First-principles data

## NbAsTe (Immm)
r²SCAN+rVV10 results
net magnetization: 0.00 Bohr magnetons per atom

## Sr$_2$CuFeSn$_2$O$_6$ (Pnc2)
r²SCAN+U results
net magnetization: 0.00 Bohr magnetons per atom

## Co$_3$In$_2$Ge$_2$ (Immm)
r2SCAN results
net magnetization: 0.22 Bohr magnetons per atom

## CeCoSi$_3$ (I4mm)
r2SCAN results
net magnetization: 0.00 Bohr magnetons per atom

## Zr$_5$Bi (R32)
r2SCAN results
net magnetization: 0.00 Bohr magnetons per atom

## Ti$_6$AuIn (Pm$\bar{3}$)
r2SCAN results
net magnetization: 0.00 Bohr magnetons per atom

## Ni$_2$PtAl$_3$ (P4/mmm)
r2SCAN results
net magnetization: 0.00 Bohr magnetons per atom

## SrGaSn (P6$_3$/mmc)
r2SCAN results
net magnetization: 0.00 Bohr magnetons per atom

## RbSeS4 (P-1)
r²SCAN+rVV10 results
net magnetization: 0.00 Bohr magnetons per atom

## Os2Si3 (P-4c2)
HSE06 results
net magnetization: 0.00 Bohr magnetons per atom

## Cs$_3$AsS$_4$ (I$\bar{4}$3m)
r2SCAN results
net magnetization: 0.00 Bohr magnetons per atom

## YMn4Al8 (I4/mmm)
r2SCAN results
net magnetization: 0.00 Bohr magnetons per atom

## NaAl$_3$Si$_3$O$_{11}$ (P2$_1$/c)
r2SCAN results
net magnetization: 0.00 Bohr magnetons per atom

## Fe4Pt5 (I4/mmm)
r2SCAN results
remark: the magnetic order is undecided
net magnetization: 1.66 Bohr magnetons per atom

## Sr$_2$MnSnO$_6$ (Fm$\bar{3}$m)
r²SCAN+U results
net magnetization: 0.00 Bohr magnetons per atom

## ilmenite NaSbO$_3$
r2SCAN results
net magnetization: 0.00 Bohr magnetons per atom

## Ag$_2$Al$_2$Te$_3$S (C2)
r2SCAN results
net magnetization: 0.00 Bohr magnetons per atom

## TiAg$_3$ (P4/nmm)
r2SCAN results
net magnetization: 0.00 Bohr magnetons per atom

## La$_4$Ru (I4$_1$/amd)
r2SCAN results
net magnetization: 0.00 Bohr magnetons per atom

## CsK(OH)$_2$ (P2$_1$)
r²SCAN+rVV10 results
net magnetization: 0.00 Bohr magnetons per atom

## LaScGe$_2$O$_7$ (C2)
HSE06 results
net magnetization: 0.00 Bohr magnetons per atom

## Ti$_2$VO$_5$ (Cmcm)
r²SCAN+U results
net magnetization: 0.38 Bohr magnetons per atom

## NaSrYH6 (P-6)
r2SCAN results
net magnetization: 0.00 Bohr magnetons per atom

## Mn$_2$Ir$_3$Al (Cmmm)
r2SCAN results
net magnetization: 0.00 Bohr magnetons per atom